Simulation summary

Formula & System & Theory & Remark & Isotropic ¹⁷⁷Hf hyperfine coupling a [MHz] & Axial ¹⁷⁷Hf hyperfine coupling b (A∥ = a + 2b) [MHz] \\
\hline
monoclinic HfO$_{2}$ & zirconium-for-hafnium substitution next to a zirconium-for-hafnium substitution, charge -1, spin 1/2, about C1 symmetry, nucleus: Hf with 7 O at 2.04 to 2.26 Å, 3.56 Å from the atom with the most spin & DD-PBE0 on HSE06 geometries & hardly checked against measurements for such a metal; the isotropic part lacks core polarization & 9.10 & -0.32 \\